Calculated properties

DFT (r2SCAN) gives Fe3CoB3 [Cmcm] an average volume per atom of 8.6 Å³/atom.

DFT (r2SCAN) gives MgAl₂Se₄ (magnesium aluminum selenide) [C2/m, No. 12] an average volume per atom of 21.4 Å³/atom.

DFT-LDA predicts that w-BN [P63mc] (compare: structure) has a calculated LDA band gap of 4.93 eV. In experiments on BN (hexagonal, P63/mmc), the band gap is 5.9 eV.

r²SCAN+rVV10 gives Nd2Pd3Sb4 [P-4m2] a mass density of 8.37 g cm⁻³, a decomposition energy (negative if stable) of 82 meV/atom and a DOS(EF) of 0.43 per eV per atom.

DFT (r2SCAN) gives La₂CeTh₄O₁₃ (lanthanum cerium thorium oxide) [P1, No. 1] a formation energy of -3.98 eV per atom.

r²SCAN+D4 predicts that the (0001) face of bismuth antimonide [R-3m, No. 166] has a surface energy γ of 0.19 J/m^2.

DFT (r2SCAN) predicts that Ti₃FeCo₄B₂ (titanium iron cobalt boride) [P4/mbm, No. 127] has a mass density of 7.05 g cm⁻³, a decomposition energy (negative if stable) of 73 meV/atom, an E_coh of 5.47 eV per atom and a DOS(EF) of 0.40 per eV per atom.

DFT (r2SCAN) predicts that CaSn8 [P63/mmc] has a net spin moment of 0.00 μB/atom.

HSE06+D3 predicts that Ni2O(SO4)2·9H2O [P1] has a formation energy of -1.15 eV per atom.

r²SCAN+U+rVV10 gives BiTi₂O₅ (bismuth titanium oxide) [Pbam, No. 55] a net spin moment of 0.00 μB/atom.

DFT (r2SCAN) predicts that cubic antiperovskite manganese copper nitride (remark: the magnetic order is undecided) has a maximum local magnetic moment of 3.18 Bohr magnetons, a magnetization of 2.04 T, a magnitude of the spin polarisation of the Fermi-level density of states of 6 % and an energy advantage of parallel spin alignment over the best alternative arrangement of 2 meV per magnetic atom. Experimentally, Mn3CuN (tetragonal, P4/mmm) has an ordered moment of 1.12 μB (for Mn, Mn III site, approximate).

DFT (r2SCAN) predicts that Ca₂Y₃Co₅C₅ (calcium yttrium cobalt carbide) [P4₂, No. 77] has an average volume per atom of 15.6 Å³/atom.

DFT (r2SCAN) predicts that Cs₂₀P₆TeCl₁₄ [P-3, No. 147] has a bulk modulus K of 12 GPa.

r²SCAN+rVV10 gives Bi2IrSe5 [C2/m] an average volume per atom of 25.6 Å³/atom.

DFT (r2SCAN) predicts that the (0001) face of V₃CS₂ [P6₃/mmc, No. 194] has a surface energy γ of 0.94 J/m^2.

DFT (PBEsol) gives FeGe2 [P4/mmm] a bulk modulus K of 141 GPa.